Calculations on Pt2SSe (space group No. 77) with PET-OMat-S (machine-learned potential) yield a mixing energy relative to PtS and PtSe in the P42/m structure of 29.54 meV/atom.